Formula  System  Method  Remark  Reaction enthalpy at 298 K [eV]
reaction RuCl₄(g) + 2 H₂O(g) → Ru(s) + O₂(g) + 4 HCl(g)  -  ωB97M(2) with measured sublimation enthalpies  the same calculation in ωB97M-V missed its lab check  2.30
reaction Cu(hfac)2(g) + 2 AlH3(N(CH3)3)(g) → Cu(s) + 2 AlH2(hfac)(g) + 2 N(CH3)3(g) + H2(g)  hfac: hexafluoroacetylacetonate  ωB97M(2) with measured sublimation enthalpies  the same calculation in ωB97M-V missed its lab check  -2.75
reaction Ir(hfac)(CO)2(g) + 1/2 N2H4(g) → Ir(s) + 2 CF3CHO(g) + HCN(g) + 2 CO(g)  hfac: hexafluoroacetylacetonate  ωB97M(2) with measured sublimation enthalpies  the same calculation in ωB97M-V missed its lab check  2.68
the reaction Sc(acac)3(g) + SiHCl3(g) → ScSi(s) + 9/2 C2H2(g) + 6 CO(g) + 5 H2(g) + 3 HCl(g)  acac: acetylacetonate  ωB97M-V with measured sublimation enthalpies and rev-vdW-DF2's formation energy of the solid  this method missed its lab check  23.41
reaction NiCp2(g) + 5 AlH3(N(CH3)3)(g) → NiAl3(s) + 2 AlCp(g) + 5 N(CH3)3(g) + 15/2 H2(g)  -  CCSD(T) with measured sublimation enthalpies and rev-vdW-DF2's formation energy of the solid  -  0.25
the reaction Pt(CH2CHCH2)2(g) → Pt(s) + 2 CH2CCH2(g) + H2(g)  -  ωB97M-V with measured sublimation enthalpies  this method missed its lab check  1.21
reaction 5 Ti(N(CH3)2)2Cl2(g) + 13 SiH3CH3(g) → Ti5Si3(s) + 10 CH3NCH2(g) + 10 SiH3Cl(g) + 3 H2(g) + 13 CH4(g)  -  CCSD(T) with measured sublimation enthalpies and rev-vdW-DF2's formation energy of the solid  -  11.14
reaction 2 MoOCl4(g) + 21/2 SiH2Cl2(g) → MoSi2(s) + MoO2Cl2(g) + 3/2 SiCl4(g) + 7 SiHCl3(g) + 7 H2(g)  -  ωB97M-V with measured sublimation enthalpies and rev-vdW-DF2's formation energy of the solid  this method missed its lab check  -8.16
the reaction MoO2(acac)2(g) + 6 SiH4(g) → Mo(s) + 10/3 CH3CCH(g) + 6 SiO(g) + 37/3 H2(g)  acac: acetylacetonate  ωB97M-V with measured sublimation enthalpies  this method missed its lab check  11.29
reaction 2 Ni(iPr-dad)2(g) + SiCl4(g) → Ni2Si(s) + 2 iPr-dad(g) + 6 C2H4(g) + 4 HCN(g) + 4 HCl(g)  iPr-dad: 1,4-diisopropyl-1,4-diazabutadiene  ωB97M-V with measured sublimation enthalpies and rev-vdW-DF2's formation energy of the solid  this method missed its lab check  10.36
reaction of WF$_{6}$(g) with 3/2 (CH$_{3}$)$_{3}$CNH$_{2}$(g) to form W(s), 9/8 CH$_{3}$C(CH$_{2}$)CH$_{3}$(g), 3/2 HCN(g) and 6 HF(g)  -  ωB97M-V with measured sublimation enthalpies  this method missed its lab check  5.79
TiCl$_{4}$(g) + 2 Si$_{3}$H$_{8}$(g) → TiSi$_{2}$(s) + 2 SiCl$_{2}$(g) + 4 H$_{2}$(g) + 2 SiH$_{4}$(g)  -  ωB97M(2) with measured sublimation enthalpies and rev-vdW-DF2's formation energy of the solid  the same calculation in ωB97M-V missed its lab check  1.29
reaction CoCp2(g) + 2 SiH3N(CH3)2(g) → CoSi2(s) + 2 CH3NCH2(g) + 5 C2H2(g) + 4 H2(g)  -  ωB97M-V with measured sublimation enthalpies and rev-vdW-DF2's formation energy of the solid  this method missed its lab check  9.87
reaction Ni(tmeda)Cl2(g) + 3 Al(CH3)3(g) → NiAl(s) + 2 Al(CH3)2Cl(g) + tmeda(g) + 5 CH3(g)  tmeda: tetramethylethylenediamine  ωB97M(2) with measured sublimation enthalpies and rev-vdW-DF2's formation energy of the solid  the same calculation in ωB97M-V missed its lab check  6.50
reaction of Ni(CO)$_{4}$(g) with 2 O$_{2}$(g) to give Ni(s) and 4 CO$_{2}$(g)  -  ωB97M(2) with measured sublimation enthalpies  the same calculation in ωB97M-V missed its lab check  -7.61
reaction Co(iPr-amd)2(g) + 12 Zn(C2H5)2(g) → Co(s) + 12 Zn(g) + 30 C2H4(g) + 4 HCN(g) + 15 H2(g)  iPr-amd: N,N'-diisopropylacetamidinate  ωB97M-V with measured sublimation enthalpies  this method missed its lab check  34.82
process that consumes Ni(CO)$_{4}$(g) and 2 SiH$_{3}$Cl(g) to deposit NiSi(s) and evolve SiH$_{2}$Cl$_{2}$(g), 4 CO(g) and 2 H$_{2}$(g)  -  ωB97M(2) with measured sublimation enthalpies and rev-vdW-DF2's formation energy of the solid  the same calculation in ωB97M-V missed its lab check  2.73
reaction TiCpCl3(g) + 3 Al(C2H5)3(g) → TiAl(s) + AlCp(g) + AlCl3(g) + 9 C2H4(g) + 9/2 H2(g)  -  ωB97M(2) with measured sublimation enthalpies and rev-vdW-DF2's formation energy of the solid  the same calculation in ωB97M-V missed its lab check  8.66
reaction Rh(MeCp)(chd)(g) + 12 HCOOH(g) → Rh(s) + C6H6(g) + 18 CO(g) + 21/2 H2(g) + 6 H2O(g)  chd: 1,3-cyclohexadiene  ωB97M(2) with measured sublimation enthalpies  the same calculation in ωB97M-V missed its lab check  10.80
reaction Co(CO)4(g) + SiH3N(CH3)2(g) → CoSi(s) + CH3NCH2(g) + 4 CO(g) + 2 H2(g)  -  ωB97M(2) with measured sublimation enthalpies and rev-vdW-DF2's formation energy of the solid  the same calculation in ωB97M-V missed its lab check  2.99
reaction 2 Ni(PF3)4(g) + 9/4 [AlH(CH3)2]2(g) → Ni2Al3(s) + 3/2 Al(CH3)3(g) + 8 PF3(g) + 9/2 CH4(g)  -  ωB97M(2) with measured sublimation enthalpies and rev-vdW-DF2's formation energy of the solid  the same calculation in ωB97M-V missed its lab check  3.23
reaction Ni(tmeda)Cl2(g) + 8/3 SiH3N(CH3)2(g) → NiSi2(s) + tmeda(g) + 2/3 SiHCl3(g) + 8/3 HN(CH3)2(g) + 7/3 H2(g)  tmeda: tetramethylethylenediamine  ωB97M(2) with measured sublimation enthalpies and rev-vdW-DF2's formation energy of the solid  the same calculation in ωB97M-V missed its lab check  -0.65
reaction 5 MoBr4(g) + 29/3 SiH3CH3(g) → Mo5Si3(s) + 20/3 SiBr3CH3(g) + 13 H2(g) + 3 CH4(g)  -  ωB97M-V with measured sublimation enthalpies and rev-vdW-DF2's formation energy of the solid  this method missed its lab check  -22.23
the reaction Ru(EtCp)2(g) + 5/6 [AlH(CH3)2]3(g) → RuAl(s) + 3/2 AlH2(CH3)(g) + 2 cyclo[C(CHCH3)CHCHCHCH](g) + 7/4 C2H4(g) + 5/2 H2(g)  -  ωB97M-V with measured sublimation enthalpies and rev-vdW-DF2's formation energy of the solid  this method missed its lab check  5.42
the reaction 3 Ni(EtCp)2(g) + 11/2 AlCl3(g) → Ni3Al(s) + 9/2 AlCl(g) + 21 C2H2(g) + 12 HCl(g)  -  ωB97M-V with measured sublimation enthalpies and rev-vdW-DF2's formation energy of the solid  this method missed its lab check  61.74